1. RuCl4 adsorbed on Al-precovered Ru(0001) with 13.8 Al atoms per nm², supercell area of 1.02 nm²: RPBE//rev-vdW-DF2 (remark: the same calculation in rev-vdW-DF2 missed its lab check on clean surfaces) binding energy to the surface (negative if bound) -4.18 eV